DFT results

Al3 Pt2 in I4/mmm, #139
functional: PBEsol
N(E) within ~0.2 eV of E_F: 0.241 states/eV per atom

As1 Ga1 N1 Sb1 in Pmn21, #31
functional: r2SCAN
mass density: 5.905 g/cm^3
mean NN distance: 2.151 Å
b: 7.322 Å
mean distance between the antimony site and the 3 closest atoms: 2.314 Å

Al1 Ca1 Rh1 in P-62m, #189
functional: PBEsol
remark: without LO-TO splitting
highest optical phonon frequency at Γ: 330 1/cm

As1 B2 Sb1 in P-4m2, #115
functional: MS2
atomic volume: 15.7 A^3/atom

Al3 Mo2 Pt2 Ti1 in P4mm, #99
functional: r2SCAN
N(E) within ~0.2 eV of E_F: 0.476 states/eV per atom

Ga5 Rh1 Sc1 in P4/mmm, #123
functional: HSE06
elastic constant C33: 184.0 GPa
elastic constant C44: 50.18 GPa
Poisson's ratio (Hill): 0.286
longitudinal sound velocity v_l (polycrystalline): 4.975 km/s
speed of sound (shear waves, polycrystal): 2.721 km/s
Θ_D (elastic): 352.1 K

PdInSn in Cmmm
functional: HSE06
calculated bandgap energy: 0.00 eV

CaZnAgGa in F-43m
functional: MS2
ΔH_f: -0.15 eV atom⁻¹

Li2Hg2TeSe in C2/m
functional: r2SCAN
d_avg (Li site to first-shell neighbours): 2.852 Å

ZrIr2SSe5 in Cm, at 4.5 GPa
functional: rVV10
lowest Γ-point phonon frequency excluding acoustic modes (imaginary reported as negative): 67.94 1/cm

Pb4SbSe2Br in I4/mmm
functional: HSE06
highest zone-center phonon frequency of the computed cell: 137.5 1/cm

C1 Ge3 Pb1 Si3 in Pmm2, #25, biaxially strained by +3.6% in the (100) plane
functional: GFN1-xTB (tight binding)
lowest Γ-point phonon frequency excluding acoustic modes (imaginary reported as negative): 59.93 1/cm

Co1 Ni1 Pd1 Pt1 in Imma, #74
functional: PBEsol
bulk modulus B_0: 231 GPa

Co2 Ge2 Zn1 in P-3m1, #164
functional: HSE06
bulk modulus B_0: 162 GPa

Pd1 Pt1 Si4 in P4/mmm, #123
functional: r2SCAN
lowest Γ-point phonon frequency excluding acoustic modes (imaginary reported as negative): 83.78 1/cm

Y2MoO2 in I4/mmm
functional: SCAN+rVV10
remark: not the ground state
magnetization M: 0.80 μB per atom